First-principles data

rhombohedral Cu3S2 (R32) was studied in r2SCAN, where its atomic volume equals 15.1 Å^3/atom.

Within PBEsol, orthorhombic Y2IrSi (Amm2) (-1% axial strain in the [001] direction) is found to have a theoretical bandgap energy of 0.00 eV.

Within PBEsol, rhombohedral Ba3In4O9 (R-3) (lattice parameters set to Ba3Sc4O9 values) (remark: without LO-TO splitting) is found to have a highest-frequency Γ mode without LO–TO splitting of 769 cm^-1.

tetragonal InB4N5 (I-4m2) was studied in LDA (remark: doubtful), where its mh* (harmonic average over directions) equals 0.928 m₀.

orthorhombic AgGaTeS (I2_12_12_1) was studied in AM05 (remark: doubtful: it includes the strain energy of another functional's geometry), where its formation energy from the elements equals -0.31 eV atom⁻¹.

tetragonal K2BaPtO4 (I-4m2) was studied in OFR2, where its formation energy from the elements equals -1.52 eV atom⁻¹.

Within r2SCAN+SOC, cubic Zn3PtSn8 (Pm-3m) is found to have a formation energy from the elements of 0.04 eV atom⁻¹.

Within HSE06+D3(BJ), rhombohedral TeSe2 (R-3m) (remark: doubtful: it includes the strain energy of another functional's geometry) is found to have a structural energy difference relative to the C2 form of 57.28 meV atom⁻¹.

Within BLYP, NbNiAl2 (Pmmn) is found to have a density of states N(E) averaged over approximately EF ± 0.2 eV of 0.597 states/eV per atom.

trigonal LaAgCdSb2 (P3m1) ([11-20], [1-100] shear strain component = +3%) was studied in PBEsol, where its lowest optical phonon frequency at Γ (imaginary shown as negative) equals 41.98 cm^-1.

orthorhombic TiRu2RhAl2 (Cmmm) (under uniaxial strain of +2.4% in the [010] direction, other dimensions fixed) was studied in HSE06, where its lowest optical phonon frequency at Γ (imaginary shown as negative) equals 135.7 cm^-1.

Within r2SCAN, Fr2MgTe2 (Ibam) is found to have an atomic volume of 47.4 Å^3/atom.

rhombohedral ordered Mg0.4Cd0.6Se (R3m) was studied in r2SCAN, where its ρ_calc equals 4.662 g/cm^3, its average nearest-neighbor distance equals 2.607 Å, its cell parameter a equals 4.287 Å, its lattice parameter c equals 52.41 Å and its mean distance between the selenium site and the 4 closest atoms equals 2.625 Å.

YGaO3 (Pcca) was studied in HSE06, where its theoretical bandgap energy equals 5.28 eV.

Within PBEsol+D3, rock-salt InN is found to have a theoretical Eg (direct) of 1.076 eV. In experiments on InN (P63mc), the band gap is 0.7 eV (300 K, direct).

Within PBEsol, TlScCdF6 (P312) is found to have a mh* (harmonic average over directions) of 1.629 m₀, a modulus of rigidity (Hill average) of 10.62 GPa, a VRH Young's modulus of 28.59 GPa, a C11 of 66.93 GPa and a C12 of 43.98 GPa.

Ga2SnTe4 (C2/m) was studied in r2SCAN (remark: doubtful: this method may have relaxed the cell to another structure than the given one), where its atomic volume equals 33.7 Å^3/atom.

rhombohedral CdCN2 (R-3m) was studied in PBEsol, where its highest Gamma-point phonon wavenumber of the calculated cell equals 2042 cm^-1.

monoclinic AsB3O6 (C2) was studied in PBEsol, where its atomic volume equals 10.9 Å^3/atom.

RbAg2H2F (I4/mmm) was studied in PBEsol (remark: without LO-TO splitting), where its highest-frequency Γ mode without LO–TO splitting equals 1467 cm^-1.

La4Zn3Ga (R-3m) was studied in HSEsol+SOC, where its density of states N(E) averaged over approximately EF ± 0.2 eV equals 0.839 states/eV per atom.

tetragonal BaNi2Sn2O7 (I4/mmm) was studied in HSE06 (remark: not the ground state), where its formation energy from the elements equals -1.80 eV atom⁻¹.

Within HSE06, hexagonal ZnTe (P6_422) ((11-20) biaxial strain, ε∥ = +2.4%, ε⊥ = 0) is found to have a theoretical bandgap energy of 1.10 eV. Experimentally, unstrained ZnTe (cubic, F-43m) has a band gap of 2.25 eV (300 K).

tetragonal CuTaGe (I4/mmm) was studied in HSE06, where its atomic volume equals 14.7 Å^3/atom.